Compound  Case  Method  Remark  Result
bare NiSi(010), in the setting Pnma, whose b is the shortest axis  surface Ni atom (bonded to 4 Si, and to Cl of the adsorbate; 0.2 Å above the adsorbate-free surface's top heavy atom) beside reacted SiMeCl3 (split into CH3Cl2Si (on Ni and Si) and Cl (on Si)), coverage 0.89 per nm²  r2SCAN ΔSCF on r2SCAN+rVV10 geometries  its lab check passed, but had no case like this; the thin slab distorts; the surface is metastable, as it has a lower form; its calibration, in a metal, may not carry over; other products may be lower  core-level Ni 2p3/2 binding energy (from the Fermi level, calibrated to one measured line) 852.85 eV
bare NiAl(110)  surface Ni atom (bonded to 6 Al and 4 Ni, and to C of the adsorbate; level with the adsorbate-free surface's top heavy atom; Ni-Al 2.50 to 2.55 Å, Ni-Ni 2.81 to 2.91 Å, Ni-adsorbate C 1.75 Å) beside reacted W(CO)6 (split into C5O5W (on Al and Ni) and CO (on Ni)), coverage 1.08 per nm²  PBEsol ΔSCF on r2SCAN+rVV10 geometries  its lab check passed, but had no case like this; other products may be lower  core-level Ni 2p3/2 binding energy (from the Fermi level, calibrated to one measured line) 853.65 eV; core-level Ni 2p3/2 binding-energy shift (relative to the substrate's own line) 0.78 eV